Calculated properties

## MnHgC4N4Se4 (P1), S substituting for Se, 1 in 8
r²SCAN results
a: 4.782 Å
lattice parameter b: 8.436 Å
unit-cell parameter c: 8.437 Å
mean nearest-neighbor distance dNN of the dopant site: 1.631 Å
volume change per atom: -0.906 %